DFT results

| compound | space group | system | functional | result |
|---|---|---|---|---|
| PdZnAl₄ | I422 | - | WC | electronic DOS in a window of about ±0.2 eV centered on the Fermi energy 0.360 states/eV per atom |
| PtPdSi(010) surface | C2/m | thickness t = 5.9 Å | r2SCAN meta-GGA | electronic DOS in a window of about ±0.2 eV centered on the Fermi energy 0.323 states/eV per atom |
| ordered Ta₀.₅Nb₀.₅Al₃(010) surface | C2/m | thickness t = 5.7 Å | DFT (PBE) | electronic DOS in a window of about ±0.2 eV centered on the Fermi energy 0.673 states/eV per atom |
| Pt₅NiGe₃Si | Amm2 | - | DFT (PBEsol) | electronic DOS in a window of about ±0.2 eV centered on the Fermi energy 0.407 states/eV per atom |
| delta-AuSn(101̄0) surface | - | thickness t = 3.8 Å | DFT (PBE) | electronic DOS in a window of about ±0.2 eV centered on the Fermi energy 0.665 states/eV per atom |
| G-phase MnAl₁₂(001) surface | - | thickness t = 3.7 Å | DFT (PBEsol) | electronic DOS in a window of about ±0.2 eV centered on the Fermi energy 0.546 states/eV per atom; spin polarisation in the vicinity of the Fermi level -33.63 %; highest spin moment of any atom 2.526 μ_B |
| triiron aluminide | - | thin film exposing the (110) face, thickness ~8 Å, Li replacing the outermost Fe atoms | r2SCAN meta-GGA | electronic DOS in a window of about ±0.2 eV centered on the Fermi energy 0.449 states/eV per atom; spin polarisation in the vicinity of the Fermi level -16.72 %; highest spin moment of any atom 2.680 μ_B |
| zirconium diboride | - | thin film exposing the (112̄0) face, thickness ~8 Å, Sc replacing the outermost Zr atoms | WC | electronic DOS in a window of about ±0.2 eV centered on the Fermi energy 0.386 states/eV per atom |